DFT results

At the LDA level, Fe3Ir3AsP2 [#6] (remark: doubtful: it includes the strain energy of another functional's geometry) shows a formation enthalpy of -0.22 eV per atom. According to r2SCAN, WMoP3N [#8] has an average distance from the N site to its 4 nearest neighbors of 2.198 Å. At the LDA level, GeSi7 [Pmm2] (at 2 GPa) shows a lowest zone-center optical phonon frequency (negative if imaginary) of 105.7 cm⁻¹. At the PBE level, Nb2VGe2 [#127] shows a formation enthalpy of -0.36 eV per atom.